r2SCAN on r2SCAN+rVV10 geometries gives a free-standing (111) film of 5 cation layers cut from polar orthorhombic (Pca21) HfO2 (polar axis c, with 1 H2O taken up on each face and 1 × (H⁺ taken off on the positive face and H⁺ added on the negative face) per 45 Å² cell) (remark: not checked against measurements; sensitive to the arrangement of H) a vacuum level difference between the polar faces (positive minus negative) of 0.63 eV. LDA on r2SCAN+rVV10 geometries predicts that a freestanding (111)-oriented Hf$_{0.5}$Zr$_{0.5}$O$_{2}$ thin film 5 cation layers thick, cut from the ferroelectric orthorhombic Pca2_1 phase (polar along c, Hf and Zr ordered in alternate layers, after adsorption of 1 HCl on each face of the 45 Å² cell) (remark: not checked against measurements; sensitive to the arrangement of H) has a vacuum level difference between the polar faces (positive minus negative) of -1.45 eV.